CrCo2 [P21/m] by r²SCAN (remark: doubtful: a missing or small moment may come from starting with too little spin, or none) → mean density of states in a window of roughly ±0.4 eV centred on EF 1.114 states/eV per atom
Ca5Ir3O12 [P-62m], B substituting for O (5-fold site), 1 in 24 by BEEF-vdW (remark: doubtful: it includes the strain energy of another functional's geometry) → substitutional energy 6.02 eV
GdAgSi [P-62m], (10-10) face, 12.1 Å thick film by MACE-MPA-0 (machine-learned potential) → E_surf 1.41 J/m²
LaRuCoB2 [I-4m2], (100) face, 11.3 Å thick film by HSE → calculated bandgap energy 0.00 eV
NaO3 [Imm2], (100) face, 9.3 Å thick film by HISS (remark: doubtful: the cells may differ in a second way, such as a distortion that only some of them made, so their differences needn't come from the stated change) → workfunction 5.98 eV
AgCuCdSiTe4 [I-4] by r2SCAN+rVV10 → calculated widest gap in the density of states around EF 0.647 eV, calculated occupied-unoccupied gap 0.647 eV
Y2ScAu [Imm2], (010) face, 12.7 Å thick film by r²SCAN → mean density of states in a window of roughly ±0.2 eV centred on EF 1.317 states/eV per atom
Hg5ZnS6 [P3m1], cadmium-on-mercury substitution (site 2 of 5), substituted fraction x = 1/20 by PBEsol0 → calculated widest gap in the density of states around EF 1.234 eV, calculated occupied-unoccupied gap 1.234 eV
Ti4Co3IrAs4 [P-43m] by SevenNet-l3i5+D3(BJ) (machine-learned potential) → E_form -0.82 eV/atom
ordered Ba0.25Sr0.75S [Cmmm], neutral barium antisite on the strontium site (site 2 of 2), 48-atom simulation cell by HSE → calculated widest gap in the density of states around EF 3.281 eV, calculated occupied-unoccupied gap 3.281 eV
CsKLaBiSe4 [P2/m] by GGA-PBEsol → isotropic aggregate VS 1.858 km/s, θD^el 192.5 K
ScZrSnC [P-6m2], neutral scandium antisite on the zirconium site, 32 atoms per supercell, pure elements as reference by DFT-LDA (remark: doubtful: it includes the strain energy of another functional's geometry) → energy of formation 0.27 eV
Ti2IrSi2 [P4/mbm], (100) face, 9.1 Å thick film by r²SCAN → mean nearest-neighbor separation 2.473 Å, extent of the slab's atomic coordinates along the surface normal 8.118 Å, shortest interatomic distance 2.333 Å
Ta3Si5Ge [C2] by PET-OMat-S (machine-learned potential) → Hill shear modulus 123.8 GPa, Young's modulus E in the Hill approximation 300.5 GPa, highest Γ-point phonon frequency of the simulation cell 394.5 cm^-1, energy of mixing ΔE_mix (reference states: TaSi2 and TaGe2, both in space group P6422) 12.26 meV atom⁻¹, Poisson's ratio (Hill) 0.214, isotropic aggregate VP 6.046 km/s
Hf2Ti3Al2C3 [R-3m], neutral aluminum antisite on the titanium site (6-fold site), 40 atoms per supercell, pure elements as reference by r2SCAN+SOC (remark: doubtful: it includes the strain energy of another functional's geometry) → energy of formation 2.98 eV
FeNiSe4 [C2/m], sheet, 1 layer by DFT-LDA (remark: doubtful: it includes the strain energy of another functional's geometry) → E_form -0.21 eV/atom
Zn3S2Se [P-4m2], bromine-on-sulfur substitution (site 2 of 2), substituted fraction x = 1/16 by GGA-PBEsol → substitutional energy 1.87 eV
SnGe3S2Se2 [R3m], neutral tin antisite on the germanium site (site 3 of 3), 32 atoms per supercell, pure elements as reference by HSE (remark: doubtful: it includes the strain energy of another functional's geometry) → energy of formation -0.15 eV
GaAl4N2P3 [I-4m2] by mBEEF (remark: doubtful) → hole eff. mass (directional harmonic avg.) 0.350 m_e
InAlPSb [P3m1] by r²SCAN → mean density of states in a window of roughly ±0.4 eV centred on EF 0.058 states/eV per atom
HfCo6Si6 [P6/mmm] by GGA-PBEsol → calculated bandgap energy 0.00 eV
YLuSi2 [Pm] by r²SCAN → atomic volume 20.8 Å³ per atom
Sc2Ru3Al [Cmmm] by PET-MAD-S 1.6 (machine-learned potential) → atomic volume 15.4 Å³ per atom
La6NbO12 [R-3], calcium-on-lanthanum substitution, substituted fraction x = 1/12 by r²SCAN → substitutional energy 4.05 eV
ordered Sn0.2Ge0.2Si0.6 [C2/m], neutral silicon vacancy (next to 1 Ge and 3 Sn), 30-atom simulation cell by AM05 → mean density of states in a window of roughly ±0.4 eV centred on EF 0.203 states/eV per atom
Pt7Ag4 [C2/m] by GGA-PBEsol (remark: without LO-TO splitting) → ω_max(Γ) 203 cm^-1
Hf3CP [Cmcm], S substituting for C, 1 in 6 by r²SCAN → lattice constant a 3.435 Å, b lattice parameter 11.01 Å, unit-cell parameter c 8.583 Å, mean distance between the dopant and its 6 nearest neighbours 2.433 Å, change in cell volume per atom 2.201 %
Ca2N [R-3m], O substituting for N, 1 in 16 by DFT-LDA → mean density of states in a window of roughly ±0.4 eV centred on EF 0.322 states/eV per atom
LiBa2CuP2 [P-6m2], Zn substituting for Li, 1 in 4 by PBE0 → calculated widest gap in the density of states around EF 0.590 eV
NbVMo3 [C2/c] by SOGGA → mean density of states in a window of roughly ±0.4 eV centred on EF 0.630 states/eV per atom
Mg3RhPd2Ga3 [P-62m], tin-on-magnesium substitution, substituted fraction x = 1/9 by AM05 (remark: doubtful: it includes the strain energy of another functional's geometry) → substitutional energy 0.19 eV
AgCu15Al4 [P4/mmm] by SCAN+rVV10 → mean density of states in a window of roughly ±0.4 eV centred on EF 0.299 states/eV per atom